First-principles data

RPBE run on Rh/Fe(100) (single adatom) finished: shortest adatom–Fe bond length at the global-minimum site = 2.48 angstrom, Δz from the clean surface's topmost atom, at the most stable binding site = 1.46 angstrom, Bader charge q in the most favorable site = -0.62 e, magnitude of the adatom's Hirshfeld magnetic moment (spin only) at the lowest-energy site = 1.18 μ_B